Computed values

Q: What does r²SCAN give for the Ti-F pair (Ti on Al's site and F off-centre on a vacant Al site) in Al (Fm-3m) (108-site supercell, 3.61 Å apart, on lattice sites 4.88 Å apart, sharing 2 host neighbours, F beside 3 Al)?
A: The minimum F-Al distance is 1.93 Å and the distance of the fluorine atom from its nominal lattice position is 1.43 Å.